Simulation summary

According to HISS, an atomically thin sheet of Mo4S5Se2Te (space group Pm) (2 layers) has an electron effective mass of 0.44 m0.

According to rVV10, ordered Hf0.75Ti0.25S2 (space group R-3m) has an electron effective mass of 0.55 m0.